Compound & Theory & Length of the first reactant's cobalt–carbon bond undergoing reaction [Å] & Mayer bond order of the first reactant's reacting cobalt–carbon bond & First reactant's Hirshfeld charge on cobalt [e] & Second reactant's reacting H–N bond length [Å] & Mayer bond order of the second reactant's reacting hydrogen–nitrogen bond \\
\hline
the gas-phase protolysis Co(CH2CHCH2)(CO)3 + HN(CH3)2 → Co(N(CH3)2)(CO)3 + CH3CHCH2 & ωB97X-D3(BJ) & 1.99 & 1.93 & -0.02 & 1.01 & 0.98 \\